Calculated properties

When trigonal Pt3HfS8 (space group P-3m1, trigonal) ((0001) biaxial strain, ε = +1.5%) is calculated with MACE-MPA-0+D3(BJ) (machine-learned potential), the minimum optical phonon frequency ω_min at the Γ point (imaginary modes negative) is 19.31 cm-1.
We ran PET-MAD-S 1.6 (machine-learned potential) on monoclinic LuHg2AgSe2S2 (space group Cm, monoclinic) and found that its minimum optical phonon frequency ω_min at the Γ point (imaginary modes negative) is 11.00 cm-1.
When orthorhombic Ga2IrSc (space group Cmcm, orthorhombic) (external pressure of 3 GPa) is calculated with PET-OMat-S (machine-learned potential), the minimum optical phonon frequency ω_min at the Γ point (imaginary modes negative) is 73.04 cm-1.
When orthorhombic ZnBa2O3 (space group Cmc21, orthorhombic) is calculated with PET-OMat-S (machine-learned potential), the minimum optical phonon frequency ω_min at the Γ point (imaginary modes negative) is 75.78 cm-1.
We ran r2SCAN meta-GGA on tetragonal Ga2In2BN5 (space group I-4m2, tetragonal) and found that its minimum optical phonon frequency ω_min at the Γ point (imaginary modes negative) is -338.8 cm-1.
We ran GGA-PBEsol on YMn2Ge2 (space group I4/mmm) and found that its minimum optical phonon frequency ω_min at the Γ point (imaginary modes negative) is 135.7 cm-1.
We ran SevenNet-0+D3(BJ) (machine-learned potential) on hexagonal YTeH (space group P-6m2, hexagonal) and found that its minimum optical phonon frequency ω_min at the Γ point (imaginary modes negative) is 131.4 cm-1.
When orthorhombic TiAl4GeO10 (space group Amm2, orthorhombic) is calculated with MACE-MPA-0 (machine-learned potential), the minimum optical phonon frequency ω_min at the Γ point (imaginary modes negative) is 148.2 cm-1.
We ran PET-OMAD-S+D3(BJ) (machine-learned potential) on RbMgCl3 (space group Pm-3m) (+0.5% biaxial strain in the (110) plane) and found that its minimum optical phonon frequency ω_min at the Γ point (imaginary modes negative) is 70.94 cm-1.
When cubic CoCaNaH6 (space group F-43m, cubic) is calculated with PET-OMat-S+D3(BJ) (machine-learned potential), the minimum optical phonon frequency ω_min at the Γ point (imaginary modes negative) is 182.8 cm-1.
We ran r²SCAN+rVV10 on monoclinic In2SrI4 (space group C2/m, monoclinic) and found that its minimum optical phonon frequency ω_min at the Γ point (imaginary modes negative) is 26.47 cm-1.
When 4H-ZnS (space group P63mc, hexagonal) (+2.4% [11-20] uniaxial strain) is calculated with r2SCAN meta-GGA, the minimum optical phonon frequency ω_min at the Γ point (imaginary modes negative) is 56.26 cm-1, the average κL at 300 K is 27.40 W/(m K), the in-plane (⊥ c) lattice thermal conductivity at 300 K is 28.22 W/(m K), the c-axis phonon thermal conductivity κph at T = 300 K is 25.75 W/(m K) and the isotropic average of the lattice thermal conductivity tensor at 300 K in the absence of isotopic disorder is 29.42 W/(m K). As measured, ZnS (cubic, F-43m) has a thermal conductivity of 27 W/(m K) (single crystal, undoped). As measured, unstrained ZnS (phase not stated) has a thermal conductivity of 27 W/(m K) (grade ZnS(m)). As measured, unstrained ZnS (wurtzite, P63mc) has a thermal conductivity of 27 W/(m K) (in the basal plane).
We ran DFT-LDA on tetragonal HfS (space group I41md, tetragonal) and found that its minimum optical phonon frequency ω_min at the Γ point (imaginary modes negative) is 130.3 cm-1.
When rhombohedral BiNaS2 (space group R-3m, rhombohedral) (at the lattice parameters of CuBiS2) is calculated with GGA-PBEsol, the minimum optical phonon frequency ω_min at the Γ point (imaginary modes negative) is -151.6 cm-1, the orientationally averaged electronic relative permittivity εr,∞ is 7.746, the direction-averaged n(0) is 2.783 and the ne − no is -1.136.
We ran GGA-PBEsol on W3S8O (space group Cmmm) (at 8 GPa) and found that its minimum optical phonon frequency ω_min at the Γ point (imaginary modes negative) is -400.4 cm-1.
We ran r2SCAN meta-GGA on KPbIrH6 (space group P3m1) and found that its minimum optical phonon frequency ω_min at the Γ point (imaginary modes negative) is 59.47 cm-1, its orientationally averaged electronic relative permittivity εr,∞ is 4.932, its direction-averaged n(0) is 2.221 and its ne − no is -0.492.